DFT results

Formula	Symmetry	Case	Theory	Electron affinity χ [eV]
CdO(0001) slab	P6_3/mmc, hexagonal	9.5 Å film	DFT (LDA)	5.34
W2S3Se	P2_1/m, monoclinic	free-standing 2D crystal, 2 layers	vdW-DF	3.87
CdHg4S2Se3(100) slab	Imm2, orthorhombic	4.3 Å film	hybrid DFT (HSE06)	3.97
InGa2Sb3(010) slab	Cmc2_1, orthorhombic	11.4 Å film	DFT (LDA)	4.31
CoAlCl6	-	free-standing 2D crystal	r2SCAN+rVV10	5.46
Ge5S2SeTe2(010) slab	Cm, monoclinic	5.9 Å film	MS-PBEl	4.46
Sn5S8Se2	C2/m	sheet, 1 layer	r2SCAN+D3(BJ)-ATM	5.17
Al3As2Sb(10-10) slab	P6_3mc, hexagonal	3.6 Å film	hybrid DFT (HSE06)	3.03